Computed values

According to PET-OMAD-S (machine-learned potential), Cd4HgSTe4 (R3m) has a Voigt–Reuss–Hill shear modulus of 13.58 GPa, a Young's modulus (Voigt–Reuss–Hill average) of 36.82 GPa, a c11 of 64.16 GPa, a c12 of 32.37 GPa, a c13 of 29.66 GPa and a c33 of 72.21 GPa.